Compound & Symmetry & Functional & Result \\
\hline
V5Si & No. 65 & DFT (r2SCAN) & V_zz at the Si nucleus 2.08 ×10²¹ V/m²; η_Q(Si) 0.33 \\
Sr5MgZn4 & P4/mmm & DFT (r2SCAN) & V_zz at the Mg nucleus -0.21 ×10²¹ V/m²; η_Q(Mg) 0.00; absolute value of the nuclear quadrupole coupling constant of magnesium 0.990 MHz; maximum magnesium nuclear quadrupole resonance (NQR) frequency 0.297 MHz \\
GdCu3(OH)6Cl3 & P-3m1 & r2SCAN+U & V_zz at the Gd nucleus 16.1 ×10²¹ V/m²; η_Q(Gd) 0.01; absolute value of the nuclear quadrupole coupling constant of gadolinium 493 MHz; maximum gadolinium nuclear quadrupole resonance (NQR) frequency 246 MHz; V_zz at the Cu nucleus -14.9 ×10²¹ V/m²; η_Q(Cu) 0.01 \\
Ga4AuIr3La2 & No. 115 & DFT (r2SCAN) & V_zz at the La nucleus 5.89 ×10²¹ V/m²; η_Q(La) 0.44; absolute value of the nuclear quadrupole coupling constant of lanthanum 29.3 MHz; maximum lanthanum nuclear quadrupole resonance (NQR) frequency 6.16 MHz \\
InVTiC & No. 187 & DFT (r2SCAN) & V_zz at the Ti nucleus 3.16 ×10²¹ V/m²; η_Q(Ti) 0.00; absolute value of the nuclear quadrupole coupling constant of titanium 18.9 MHz; maximum titanium nuclear quadrupole resonance (NQR) frequency 4.05 MHz; V_zz at the V nucleus 1.20 ×10²¹ V/m²; η_Q(V) 0.00 \\
In2Ag2Mg2La & No. 166 & DFT (r2SCAN) & V_zz at the La nucleus 0.24 ×10²¹ V/m²; η_Q(La) 0.00; absolute value of the nuclear quadrupole coupling constant of lanthanum 1.21 MHz; maximum lanthanum nuclear quadrupole resonance (NQR) frequency 0.259 MHz; V_zz at the Mg nucleus 0.27 ×10²¹ V/m²; η_Q(Mg) 0.00 \\
AgKBr4 & No. 15 & r2SCAN+rVV10 & V_zz at the K nucleus 0.80 ×10²¹ V/m²; η_Q(K) 0.09; absolute value of the nuclear quadrupole coupling constant of potassium 1.16 MHz; maximum potassium nuclear quadrupole resonance (NQR) frequency 0.581 MHz; V_zz at the Ag nucleus 2.81 ×10²¹ V/m²; η_Q(Ag) 0.83 \\
InIrCa4 & No. 2 & DFT (r2SCAN) & V_zz at the In nucleus -7.10 ×10²¹ V/m²; η_Q(In) 0.57; absolute value of the nuclear quadrupole coupling constant of indium 133 MHz; maximum indium nuclear quadrupole resonance (NQR) frequency 21.5 MHz \\